DFT results

Ga<sub>2</sub>TeSe<sub>2</sub> in I4<sub>1</sub>md
functional: GW (G0W0 from r2SCAN)
calculated band gap E<sub>g</sub>: 3.0 eV

ThCr2Si2-type SrCo<sub>2</sub>Si<sub>2</sub>
functional: DFT (r2SCAN)
EFG V<sub>zz</sub> (Sr): -4.71 ×10²¹ V/m²
asymmetry parameter of the electric field gradient at Sr: 0.00
absolute value of eQV_zz/h at the strontium nucleus: 34.7 MHz
position of the highest-frequency peak in the strontium NQR spectrum: 5.79 MHz
EFG V<sub>zz</sub> (Co): -3.37 ×10²¹ V/m²
asymmetry parameter of the electric field gradient at Co: 0.00

Cs<sub>5</sub>NbO<sub>4</sub>F<sub>2</sub> in Amm2
functional: r2SCAN+rVV10
average Bader charge of Cs: 0.86 e
average Bader charge of Nb: 2.60 e
average Bader charge of O: -1.28 e
average Bader charge of F: -0.88 e

WMoC in P2<sub>1</sub>/c
functional: DFT (r2SCAN)
formation enthalpy: -0.1 eV per atom

3R-silver chromite
functional: r2SCAN+U
hole effective mass m<sub>h</sub>* in the (001) plane: 3.2 m_0
effective hole mass along the crystallographic c axis: 13 m_0

C2H6N4S in C2/c
functional: r2SCAN+rVV10
distance to the convex hull: 34 meV/atom
cohesive energy of the solid: 4.20 eV per atom
volumetric mass density: 1.63 g/cm^3

ZrNi<sub>6</sub>Sn in P4/mmm
functional: DFT (r2SCAN)
imaginary dielectric function ε<sub>2</sub> (interband only) at 3 eV: 16
imaginary dielectric function ε<sub>2</sub> (interband only) at 5 eV: 6.6

MnRh<sub>2</sub>Cu in P4/mmm
functional: DFT (r2SCAN)
remark: metallic, and in good metals electrons carry most of the heat
Pugh's ratio B/G: 2.44
v<sub>l</sub>: 5.34 km/s
transverse acoustic velocity: 2.75 km/s
average speed of sound: 3.08 km/s
Θ<sub>D</sub>: 388 K
minimal lattice thermal conductivity (k<sub>min</sub>): 1.1 W/m·K

V<sub>2</sub>MoS<sub>6</sub> in C2/m
functional: r2SCAN+rVV10
Drude plasma energy ħΩ_p: 1.14 eV
v<sub>F</sub>,rms: 1.81 ×10⁵ m/s
resistivity–mean free path product (ρλ): 76.6 ×10⁻¹⁶ Ω m²
smallest principal plasma frequency: 0.57 eV
max. plasma freq.: 1.64 eV
electrical resistivity times electron mean free path (ρ·λ) for transport along the best axis: 40.1 ×10⁻¹⁶ Ω m²

MgFeRhIr in F-43m
functional: DFT (r2SCAN)
unsigned on-site spin magnetic moment (Fe, w/ SOC): 3.41 Bohr magnetons
unsigned on-site spin magnetic moment (Rh, w/ SOC): 0.55 Bohr magnetons
unsigned on-site spin magnetic moment (Ir, w/ SOC): 0.49 Bohr magnetons
net spin moment μ<sub>S</sub> from a spin-orbit calculation: 4.22 μB per formula unit

Fe<sub>2</sub>CuAl in I4/mmm
functional: DFT (r2SCAN)
bare intraband plasma frequency ħω_p: 6.10 eV
minimum unscreened ħω_p over polarizations: 5.87 eV
lowest plasmon energy ħω_pl: 17.30 eV
plasmonic quality factor −ε<sub>1</sub>/ε<sub>2</sub> at 633 nm: 0.42
solar absorptance of an opaque sample: 36 %
visible transmittance T<sub>vis</sub> at a film thickness of 10 nm: 30 %

Pd<sub>6</sub>AgBi in P4/mmm
functional: DFT (r2SCAN)
remark: metallic, and in good metals electrons carry most of the heat
Pugh's ratio B/G: 4.60
v<sub>l</sub>: 4.01 km/s
transverse acoustic velocity: 1.65 km/s
average speed of sound: 1.86 km/s
Θ<sub>D</sub>: 219 K
minimal lattice thermal conductivity (k<sub>min</sub>): 0.63 W/m·K

TiCo2Sn2 in Pmmn
functional: DFT (r2SCAN)
Drude plasma energy ħΩ_p: 3.00 eV
v<sub>F</sub>,rms: 4.36 ×10⁵ m/s
resistivity–mean free path product (ρλ): 26.0 ×10⁻¹⁶ Ω m²
smallest principal plasma frequency: 1.18 eV
max. plasma freq.: 3.87 eV
electrical resistivity times electron mean free path (ρ·λ) for transport along the best axis: 16.0 ×10⁻¹⁶ Ω m²

Rb<sub>3</sub>K<sub>2</sub>NpS<sub>6</sub> in C2/m
functional: r2SCAN+rVV10
effective hole mass along the crystallographic c axis: 3.5 m_0
hole effective mass perpendicular to the bc plane: 6.3 m_0
m<sub>h</sub>* along b: 12 m_0

Sr<sub>2</sub>ScSbO<sub>6</sub> in I4/m
functional: DFT (r2SCAN)
band gap E<sub>g</sub> neglecting spin-orbit coupling (r2SCAN): 4.49 eV

Li<sub>2</sub>Fe<sub>2</sub>Mo<sub>3</sub>O<sub>12</sub> in Pbcn
functional: hybrid DFT (HSE06)
calculated direct band gap: 2.70 eV